r2SCAN + one-dimensional multiphonon theory with HSE06 coupling run on diamond-cubic Ge, nitrogen–silicon complex (NGe–SiGe), net magnetization 0 μB (q = +1), 1 μB (q = 0) (remark: one charge would lose its carrier to a band; the carrier changes its orbital on the way; such values missed their lab check badly, and real capture can be far faster) finished: direct multiphonon capture cross-section at 300 K (hole capture at charge 0) = 5.3e-18 cm²